Computed values

Q: What does r2SCAN+rVV10 give for hexagonal TlBiS2 [#194]?
A: The formation energy is -0.5 eV atom⁻¹.

Task: estimate the r2SCAN with independent particles and HSE06's gap result for GeBrCl4 [P-3] (gap: HSE06, wavelength: 589, thickness: 500).
Answer: independent-particle electronic dielectric constant 2.63

Q: What does DFT (PBEsol) give for rhombohedral Hf3H2S2 [#166]?
A: The current spin polarization P (majority minus minority) is 0.0 %.

Q: What does DFT (r2SCAN) give for anti-Ruddlesden-Popper Ca4Sb2O [I4/mmm] (remark: without LO-TO splitting)?
A: The highest optical phonon frequency at Γ is 342 cm⁻¹.

Task: estimate the DFT (PBEsol) result for tetragonal AgAu2 [#139].
Answer: ω_ln 9.9 meV and λ⟨ω²⟩ 21 meV²

Q: What does DFT (r2SCAN) give for orthorhombic Dy3Pt4Ga4 [#71]?
A: The volume per atom is 19 A^3/atom.

Task: estimate the DFT (r2SCAN) result for Y3AlS6 [R3].
Answer: volume per atom 23 A^3/atom

Q: What does DFT (PBEsol) give for orthorhombic Li2CaSi3 [#63]?
A: The formation energy is -0.3 eV atom⁻¹.

Task: estimate the DFT (r2SCAN) result for HfZr6Sn3B8 [P-6m2].
Answer: electrical resistivity of a square nanowire 8 nm wide at 300 K (r2SCAN) 24.8 μΩ-cm

Q: What does PBEsol, harmonic give for cubic NbZn2 [#227] (element: Zn)?
A: The 1D u_rms (Zn, 298 K, PBEsol) is 0.073 Å.

Q: What does r2SCAN+rVV10 give for hexagonal Li3NbO4 [#186]?
A: The computed direct gap E_g^dir is 5.82 eV.

Task: estimate the DFT (r2SCAN) result for hexagonal CaTb4Si3O13 [#173].
Answer: formation energy -3.6 eV atom⁻¹